At the PBE level, Au (space group Fm-3m) (remark: doubtful) shows a mean distance to the nearest neighbour of 2.951 Å. At the PBEsol level, Ta3Si (space group Pm-3n) (at the lattice parameters of Mo3Si) shows a mean distance to the nearest neighbour of 2.502 Å and a mean distance from the Ta site to its 14 nearest neighbours of 2.824 Å. At the PBE level, β-quartz GeO2 (space group P6222) (remark: doubtful) shows a mean distance to the nearest neighbour of 1.752 Å and a mean distance from the Ge site to its 4 nearest neighbours of 1.752 Å. According to PBE, CoCuAl (space group F-43m) (under biaxial strain of +1.5% in the (111) plane, other dimensions fixed) has a mean distance to the nearest neighbour of 2.422 Å, a shortest distance from Cu to its first shell of neighbours of 2.420 Å and a longest distance from Cu to its first shell of neighbours of 2.428 Å. According to PBE, a sheet of Hf2SnS3Se3 has a mean distance to the nearest neighbour of 2.586 Å, a height between the outermost atoms of 3.342 Å, a lattice constant a of 3.729 Å, a lattice constant b of 19.53 Å and a mean distance from the Sn site to its 6 nearest neighbours of 2.672 Å. At the PBE level, ordered Cd0.2Zn0.8Se (space group I-4m2) (+1.5% [110]/[001] shear strain) shows a mean distance to the nearest neighbour of 2.503 Å, a shortest distance from Cd to its first shell of neighbours of 2.656 Å and a longest distance from Cd to its first shell of neighbours of 2.663 Å. At the PBE level, Ge5Si9 (space group R3m) (+3% biaxial strain in the (10-10) plane, other dimensions held) shows a mean distance to the nearest neighbour of 2.429 Å, a shortest distance from Si to its first shell of neighbours of 2.414 Å and a longest distance from Si to its first shell of neighbours of 2.495 Å. At the PBEsol level, ZnBiF6 (space group R-3) (+2.4% uniaxial strain along [0001], other dimensions held) shows a mean distance to the nearest neighbour of 2.016 Å, a shortest distance from F to its first shell of neighbours of 1.996 Å and a longest distance from F to its first shell of neighbours of 2.154 Å. At the PBEsol level, ordered CoGe0.5Si0.5 (space group P4/mmm) (at the lattice parameters of Ru2GeSi) shows a mean distance to the nearest neighbour of 2.517 Å and a mean distance from the Co site to its 14 nearest neighbours of 2.732 Å. According to PBEsol, SrFePt (space group Imma) (+2.4% uniaxial strain along [100], other dimensions held) has a mean distance to the nearest neighbour of 2.831 Å, a shortest distance from Sr to its first shell of neighbours of 3.140 Å and a longest distance from Sr to its first shell of neighbours of 3.423 Å. According to PBE, In2GaAlO6 (space group P-6m2) (ε = +3% along [0001], all other strain components zero) has a mean distance to the nearest neighbour of 2.012 Å, a shortest distance from In to its first shell of neighbours of 2.223 Å and a longest distance from In to its first shell of neighbours of 2.224 Å. At the PBE level, Rh3Cu3In2 (space group R-3m) (at the lattice parameters of Rh3Cu3Al2) shows a mean distance to the nearest neighbour of 2.578 Å and a mean distance from the In site to its 14 nearest neighbours of 2.781 Å.